Computed values

formula & space group & system & method & remark & result \\
\hline
Li8Cd3 & R-3m & - & r2SCAN & - & net magnetic moment 0.00 μB/atom \\
ThHfN2 & R-3m & - & r2SCAN & - & root-mean-square Fermi velocity 6.89 10⁵ m/s; plasma frequency along a 5.05 eV; plasma frequency along b 5.05 eV; plasma frequency along c 4.09 eV \\
GaAlS3 & Cc & - & PBEsol, with the gap widened to HSE06's & - & electronic permittivity with the gap widened to HSE06's 4.7; static permittivity with the gap widened to HSE06's 9.1 \\
Ti₆InBi & Pm3̄ & (211)-oriented surface & r2SCAN & - & work function 3.68 eV \\
InGaSeS₂ & Cmc2₁ & - & HSE06+D3 & relaxed again to a b axis 10% shorter than its try's & highest vibration at Γ, without the longitudinal shift, in HSE06 400 cm⁻¹; share of the strongest infrared line in the strength of all, in HSE06 18 %; strength of the strongest infrared line in HSE06 306 km/mol per formula unit; strength per volume of all the infrared lines in HSE06 14.91 km/mol per Å³ \\
Ag2InGaS4 & I-42m & - & r2SCAN & - & volume 23.0 Å³/atom \\
LiTi₂O₄ & C2/m & - & r2SCAN & - & shear modulus 68 GPa; Young's modulus 179 GPa \\
ThSc₂Co₉ & R3̄m & (011̄2)-oriented surface & r2SCAN & - & surface energy 2.00 J/m2 \\
monoclinic gadolinium molybdate & - & - & r2SCAN+U with independent particles and r2SCAN+U's gap & - & Abbe number 16.3; spread of the onset of absorption between polarisations 0.03 eV; electronic permittivity by independent particles 4.93; absorption coefficient at 589 nm 0.00 per μm; limiting solar efficiency of a film 100 nm thick 0.2 % \\
YPdF₆ & P1̄ & wavelength: 193 & HSE06 with independent particles & - & absorption coefficient at 193 nm on HSE06's bands 32.65 per μm; electronic permittivity by independent particles on HSE06's bands 2.60; Abbe number on HSE06's bands 29.0 \\
MgZnS2 & P-4m2 & temperature: 300, mass of: Zn, mass: 24.3 & Boltzmann equation in r2SCAN, with Zn's mass set to 24.3 & - & share of the lattice thermal conductivity that is tunnelling between modes at 300 K by the Boltzmann equation in r2SCAN, with one element's mass changed 0.31 %; share of the heat-carrying phonons' scattering that is by four-phonon collisions at 300 K by the Boltzmann equation in r2SCAN, with one element's mass changed 13.0 %; free path beyond which half of the heat is carried at 300 K by the Boltzmann equation in r2SCAN, with one element's mass changed 77.4 nm; lattice thermal conductivity along a at 300 K by the Boltzmann equation in r2SCAN, with one element's mass changed 35.74 W/(m K); lattice thermal conductivity along b at 300 K by the Boltzmann equation in r2SCAN, with one element's mass changed 35.74 W/(m K); lattice thermal conductivity along c at 300 K by the Boltzmann equation in r2SCAN, with one element's mass changed 31.44 W/(m K) \\
ordered In₀.₇₅Al₁.₂₅O₃ & Ia3̄d & - & r2SCAN & - & electrons' distance to the next band at their edge 2.04 eV; holes' least distance to the next band, among the states near their edge 0.00 eV; hole mass in the lightest direction 14.11 mₑ; hole mass in the heaviest direction 14.11 mₑ; distance from the holes' edge to the other spin's 0.00 eV; holes' distance to the next band at their edge 0.05 eV \\
wurtzite-derived magnesium germanium nitride & - & - & r2SCAN & - & formation energy -0.73 eV/atom \\
chalcopyrite zinc silicon arsenide & - & temperature: 300, grain: 20, mass of: Si, mass: 65.4 & Boltzmann equation in r2SCAN, with Si's mass set to 65.4 & - & share of the lattice thermal conductivity that is tunnelling between modes at 300 K by the Boltzmann equation in r2SCAN, with one element's mass changed 0.87 %; share of the heat-carrying phonons' scattering that is by four-phonon collisions at 300 K by the Boltzmann equation in r2SCAN, with one element's mass changed 7.7 %; free path beyond which half of the heat is carried at 300 K by the Boltzmann equation in r2SCAN, with one element's mass changed 247.9 nm; lattice thermal conductivity along a at 300 K by the Boltzmann equation in r2SCAN, with one element's mass changed 21.93 W/(m K); lattice thermal conductivity along b at 300 K by the Boltzmann equation in r2SCAN, with one element's mass changed 21.93 W/(m K); lattice thermal conductivity along c at 300 K by the Boltzmann equation in r2SCAN, with one element's mass changed 21.81 W/(m K) \\
Zr4Ru & I4/m & - & r2SCAN & - & spin polarisation of the current, negative for the minority spin 0.00 %; lowest plasma frequency of any direction 3.67 eV; highest plasma frequency of any direction 5.04 eV; resistivity times mean free path 10.7 10⁻¹⁶ Ω m²; resistivity times mean free path, along the best axis 7.3 10⁻¹⁶ Ω m²; resistivity times mean free path, along the worst axis 13.9 10⁻¹⁶ Ω m² \\
SrCaYRuO₆ & P2₁ & - & r2SCAN & - & largest atomic moment 1.60 μB; magnetisation 0.00 T; lead of parallel spins over the best other order -29 meV per magnetic atom \\